{"compound": "LiMnAl₂", "space_group": "Fm3̄m", "method": "r2SCAN", "volume per atom [A^3/atom]": 14.3}